DFT results

HSE06 hybrid DFT gives sulfur-site chlorine (Cl_S) (site 2 of 10) in CuZn3InS5 [P1, #1] (10% Cl) (remark: doubtful: a hybrid seldom loses a moment, so this one has probably kept a false state from its start) a calculated widest gap in the density of states around E_F of 1.192 eV, a calculated highest occupied to lowest unoccupied eigenvalue gap of 0.000 eV, a total magnetization of the cell of 0.000 Bohr magnetons and a max. atomic spin moment m_s of 0.000 Bohr magnetons.
HSE06 hybrid DFT gives a neutral zinc-on-scandium antisite (Zn_Sc) in ScZnRhO4 [Imma, #74] (28-atom cell) a calculated widest gap in the density of states around E_F of 2.408 eV and a calculated highest occupied to lowest unoccupied eigenvalue gap of 0.000 eV.
HSE06 hybrid DFT gives Cd8S6SeTe [R3m, #160] a calculated widest gap in the density of states around E_F of 0.535 eV and a calculated highest occupied to lowest unoccupied eigenvalue gap of 0.535 eV.
HSE06 hybrid DFT predicts that zirconium-site aluminum (Al_Zr) in zirconium trisulfide [P21/m, #11] (1 in 8) has a calculated widest gap in the density of states around E_F of 0.895 eV, a calculated highest occupied to lowest unoccupied eigenvalue gap of 0.684 eV, a total magnetization of the cell of 1 Bohr magnetons and a max. atomic spin moment m_s of 0.154 Bohr magnetons. Experiment gives undoped ZrS3 (monoclinic, P21/m) an optical gap of 2.17 eV (single crystal, optical transmission).
SOGGA11 gives Cd4Hg4S5Te3 [Pm, #6] a calculated widest gap in the density of states around E_F of 0.214 eV and a calculated highest occupied to lowest unoccupied eigenvalue gap of 0.214 eV.
HSE06 hybrid DFT predicts that a neutral magnesium-on-beryllium antisite (Mg_Be) in MgBeSi2As4 [I-4, #82] (64-atom cell) has a calculated widest gap in the density of states around E_F of 1.848 eV and a calculated highest occupied to lowest unoccupied eigenvalue gap of 1.848 eV.
r2SCAN meta-GGA predicts that In substituting for Sr in Sr6GeO8 [Fm-3m] (8.33% In) has a calculated widest gap in the density of states around E_F of 1.582 eV and a calculated highest occupied to lowest unoccupied eigenvalue gap of 0.000 eV.
DFT-LDA gives a neutral K interstitial in K2NaAg3C6N6 [P-31m] (54-atom cell) a calculated widest gap in the density of states around E_F of 2.321 eV and a calculated highest occupied to lowest unoccupied eigenvalue gap of 0.000 eV.
HSE06 hybrid DFT gives EuI2 [Pbca] a calculated widest gap in the density of states around E_F of 3.377 eV, a calculated highest occupied to lowest unoccupied eigenvalue gap of 3.377 eV and a max. atomic spin moment m_s of 6.983 Bohr magnetons.
revM06 predicts that Mn2GeBr6 [C2/m, #12] has a calculated widest gap in the density of states around E_F of 5.521 eV, a calculated highest occupied to lowest unoccupied eigenvalue gap of 5.521 eV and a max. atomic spin moment m_s of 4.609 Bohr magnetons.
DD-r²SCANH gives In8P5As3 [Cm, #8] a calculated widest gap in the density of states around E_F of 1.040 eV and a calculated highest occupied to lowest unoccupied eigenvalue gap of 1.040 eV.
HSEsol predicts that a neutral tin vacancy defect (v_Sn) in PdSnSe4 [C2/m, #12] (36-atom cell) has a calculated widest gap in the density of states around E_F of 0.458 eV and a calculated highest occupied to lowest unoccupied eigenvalue gap of 0.458 eV.
DFT-LDA predicts that neutral interstitial hydrogen (H_i) in Cs4HBr3 [Cmmm, #65] (32-atom cell) (remark: doubtful: the moment doesn't fit the electron count, so bands are partly filled on this k-mesh) has a calculated widest gap in the density of states around E_F of 1.977 eV and a calculated highest occupied to lowest unoccupied eigenvalue gap of 0.000 eV.
r²SCAN+rVV10 gives a neutral tellurium vacancy defect (v_Te) in Mo2SSe2Te [P3m1, #156] (24-atom cell) a calculated widest gap in the density of states around E_F of 0.515 eV and a calculated highest occupied to lowest unoccupied eigenvalue gap of 0.515 eV.
HSE06 hybrid DFT predicts that Cd3Zn2S4Te [Imm2] has a calculated widest gap in the density of states around E_F of 1.255 eV and a calculated highest occupied to lowest unoccupied eigenvalue gap of 1.255 eV.
HSE06 hybrid DFT gives Sr2CaP2O8 [R-3m] a calculated widest gap in the density of states around E_F of 7.423 eV and a calculated highest occupied to lowest unoccupied eigenvalue gap of 7.423 eV.